Calculated properties

With r2SCAN+rVV10, we obtain for the HfN/o-Hf0.5Zr0.5O2/HfN stack in short circuit ((001)-oriented Pca2_1 film, Hf-terminated (111) electrodes) (8 cation planes thick, ordered alloy, rock-salt HfN strained to fit the film, abrupt single-domain model, polarization counted from cubic fluorite, planes counted from the interface that the polarization points away from) (remark: not checked against measurements; the electrode is strained by up to 5.3%; the film became distorted at an interface) an average cation charge from Bader analysis in cation layer 7 of 2.56 e and an average cation charge from Bader analysis in cation layer 8 of 1.99 e.
Calculations on an In atom (bonded to 5 O; to 4 O without the defect; 2.92 Å from the defect) at interstitial H (charge -1; as a hydroxyl; nearest metals Zn at 2.5 Å, Zn at 2.5 Å, In at 2.6 Å, In at 2.9 Å and In at 3.0 Å) in amorphous indium gallium zinc oxide with an atomic ratio of In:Ga:Zn = 4:2:3 with r²SCAN (remark: not checked against measurements; a learned potential made the glass; it may ionize in a larger cell; metals trap two of the electrons, and in HSE06 such forms are almost never as stable as charge +1; without the cell's charged background, about 0.2 eV higher per unit of positive charge; with the core hole its sign may differ) yield an In 1s XPS binding energy shift (initial-state approximation) referenced to the mean of all In sites in the defect-free film of -0.52 eV and an In 1s BE shift (initial state only, same atom, defective minus pristine) of -0.55 eV.
With r2SCAN+rVV10, we obtain for EtNH2 adsorbed on bare Si(100), with buckled dimers (p(2×2)) (molecularly adsorbed at 0.85 per nm²) a net Bader charge of the adsorbate of -0.01 e and an adsorption-induced change in vacuum level, ΔE_vac of -1.01 eV.
Calculations on scission of H2O* into OH* and H* on the (011) face of PtSi terminated by Si (axes b < a < c) with harmonic transition-state theory on r2SCAN+rVV10//rev-vdW-DF2 (remark: the same calculation in rev-vdW-DF2 missed its lab check on barriers) yield a log10 of the forward rate constant in s⁻¹ at 200 °C of 10.3, a log10 of the forward rate constant in s⁻¹ at 300 °C of 10.6, a log10 of the forward rate constant in s⁻¹ at 400 °C of 10.8, a log10 of the reverse rate constant in s⁻¹ at 300 °C, per site at unit coverages of -5.8 and a base-10 logarithm of the reactive sticking coefficient at 300 °C of 0.0.